crystal; symmetry; system; method; remark; result
ordered Rb₀.₅K₀.₅ZnP(112̄0) surface; P3̄m1; 6.1 Å thick film; PBEsol; -; calculated smallest direct gap 1.145 eV
CuAg₃(1 0 0) surface; P4/nmm; 8.5 Å thick film; r2SCAN; -; E_surf 1.19 J m⁻²
Sc3RuCo2Sn3; P-62m; Bi substituting for Sn, 1 in 9; HSE06; doubtful: it includes the strain energy of another functional's geometry; ΔE_sub -1.18 eV
Cd4Al6O12S; I-43m; neutral Al-on-Cd antisite, 46-atom cell, from the pure elements; HSE06; doubtful: it includes the strain energy of another functional's geometry; formation energy E_f -1.14 eV
HfAu₃NaTe₄; P4̄3m; neutral gold vacancy, pure-element reservoirs, 36-atom supercell; r2SCAN; -; formation energy E_f 0.59 eV
AlGa₂Sb₃(101̄0) surface; P6₃mc; 7.5 Å thick film; TM; -; E_vac − E_VBM 4.71 eV
Ga₁₁CdIn₄Se₁₂S₄; R3m; -; HSE06+D3(BJ); -; "calculated largest energy gap near the Fermi level 1.266 eV; calculated HOMO-LUMO gap 0.000 eV"
Sr₂OSe; Cmcm; -; HSE06; -; formation enthalpy -2.42 eV per atom